Calculations on the mean spectrum of 8 random O atoms in amorphous In2O3 (defect-free, quenched sample 5, 1 eV broadening, energy scale calibrated to ZnO's measured peak) with r2SCAN with half a core hole (remark: such values missed their lab check; a learned potential made the glass) yield a leading-edge position of the O K-edge XAS at σ_abs = 0.25 Mb of 531.24 eV, a spectral centroid Ec of the oxygen K-edge absorption in the range 528 to 548 eV of 538.27 eV, an O K-edge XAS peak position (1st of 2 peaks) of 533.5 eV and a photon energy of O K-edge absorption peak 2 of 2 of 539.3 eV. Calculations on a Ga atom (with a share of the trapped electrons; neighbours O at 1.96, 2.00, 2.03 and 2.22 Å; nearest metal Ga at 2.48 Å; 1.63 Å from the defect) at an O vacancy holding one H (charge -1; as H on metal; the missing O was bonded to 1 In, 2 Ga and 1 Zn; nearest metals Ga at 1.6 Å, Ga at 1.6 Å, Zn at 2.1 Å, In at 2.1 Å and In at 3.7 Å) in amorphous In-Ga-Zn oxide (In:Ga:Zn = 2:1:1) with LAK ΔSCF on r2SCAN geometries (remark: not checked against measurements; a learned potential made the glass; it may ionize in a larger cell; metals trap two of the electrons, and in HSE06 such forms are almost never as stable as charge +1; without the cell's charged background, about 0.2 eV higher per unit of positive charge) yield a ΔEB(Ga 2p) with respect to the pristine-film Ga average of -0.14 eV. With HSE06, we obtain for Ga_Si near the interface of the Si3N4-capped polar faces of GaN (5.6 Å deep in a-Si3N4 on Ga-face GaN (0001), interface 1, 4 N neighbours) (remark: one site in one model) a total spin magnetisation in charge state -1 of 0.00 Bohr magnetons, a nearest-neighbour distance of the Ga atom (Ga–N), q = -1 of 1.818 Å and an intrinsic atomic orbital charge, Ga atom, q = -1 of 0.95 e. With PBEsol on HSE06 geometries, we obtain for Si_C–Ti_Si in 4H-SiC (4H polytype, charge -1, spin 1/2, on the quasi-cubic site of C and the quasi-cubic site of Si, about Cs symmetry, nucleus: Si with 4 C at 1.83 to 1.90 Å, 3.23 Å from the atom with the most spin, mean of 2 alike) a ∫(ρ↑ − ρ↓) dV over the atom's Voronoi cell of 0.008 electrons.